Computed values

crystal; symmetry; method; remark; highest zone-center phonon frequency [cm⁻¹]
ordered Si2.5Ge0.5P4; Pm; SevenNet-0 (machine-learned potential); without LO-TO splitting; 468